DFT results

Calculations on Rb4CuSi2O7 (space group P-1) with r2SCAN+U yield a dNN(Si–O) of 1.60 angstrom, a dNN(Cu–O) of 1.96 angstrom and a dNN(Rb–O) of 2.79 angstrom.

With DFT (r2SCAN), we obtain for LiPaU2S4 (space group P2/m) a highest spin moment in any atom-centred sphere of 2.40 μ_B.

Calculations on Mg2PdAl3 (space group P63/mmc) with DFT (r2SCAN) yield a formation energy per atom of -0.41 eV/atom.

Calculations on PdPtAgBi (space group F-43m) with DFT (r2SCAN) yield an ε2^inter(3 eV) of 21 and an ε2^inter(5 eV) of 6.3.

Calculations on RaSi7P10 (space group P1) with DFT (r2SCAN) yield an E_hull of 0.0 meV atom⁻¹, an energy of cohesion of 4.14 eV/atom, a calculated density of 3.23 g/cm3 and a ΔHf (incl. SOC) of -0.362 eV/atom.

Calculations on Cs2Zn(SO4)2·6H2O (space group P21/c) with DFT (r2SCAN) yield a C11 of 41.3 GPa, a C12 of 20.0 GPa, a C13 of 24.4 GPa, a C22 of 46.9 GPa, a C23 of 15.2 GPa and a C33 of 41.8 GPa.

With DFT (r2SCAN), we obtain for Y2Fe3Al14 (space group P63/mmc) a Drude plasma frequency of 2.11 eV, an rms Fermi velocity ⟨v_F²⟩^(1/2) of 2.62 ×10⁵ m/s, an electrical resistivity times electron MFP of 32.2 ×10⁻¹⁶ Ω m², a minimum plasma energy ħω_p of 2.01 eV, a largest principal value of ωp of 2.30 eV and a resistivity–mean free path product along the best axis of 27.7 ×10⁻¹⁶ Ω m².

With DFT (r2SCAN), we obtain for ordered Hf3In0.5Ga0.5 (space group P4/mmm) an average Bader volume of Hf of 19.4 Å3, an average Bader volume of In of 26.0 Å3 and an average Bader volume of Ga of 22.9 Å3.